DFT results

crystal & system & theory & remark & quadrupole coupling C_Q of ¹⁷O [MHz] \\
\hline
amorphous InGaZnO4 generated with a cooling rate of 3 K/ps & O atom (bonded to 1 Ga and 3 Zn at 1.81 to 2.09 Å), defect-free quenched configuration #2 & r2SCAN with semicore states & such values missed their lab check; a learned potential made the glass; the sign means little, as η is near 1 & -3.19 \\